First-principles data

potassium cadmium phosphide (KCdP) (space group P4/nmm, #129); DFT (r2SCAN); magnetic moment per atom 0.0 μB per atom
monocalcium silicate-walstromite; GW (G₀W₀@r2SCAN); calculated band gap E$_{g}$ 8.0 eV
Y$_{16}$GeC$_{7}$S$_{8}$ (space group P$\bar{1}$, #2); hybrid DFT (HSE06); density 4.89 g/cc; E$_{compound}$ − E$_{competing}$ phases 35 meV/atom
ZrAsTe (space group Immm, #71); r2SCAN+rVV10; mean atomic volume 24 Å^3/atom
intermetallic MnCo$_{7}$ (space group Im$\bar{3}$m, #229); DFT (r2SCAN); Wulff-averaged surface energy 2.513 J/m2; equilibrium crystal shape (ECS) flatness 1; elongation of the equilibrium crystal shape 1; equilibrium crystal shape (ECS) sphericity Ψ 0.97; formation energy at a particle size of 5 nm 0.151 eV per atom
(01$\bar{1}$)-oriented intermetallic Mn$_{6}$Ga$_{29}$ surface (space group P$\bar{1}$, #2); RPBE; adsorption energy of atomic nitrogen at the GGA-RPBE level -0.40 eV
B20 nickel monosilicide; DFT-PBEsol; magnetic moment per atom 0.0 μB per atom
Ba$_{2}$Mg(AsO$_{4}$)$_{2}$ (space group P2$_{1}$/c, #14); hybrid DFT (HSE06); calculated band gap E$_{g}$ 5.6 eV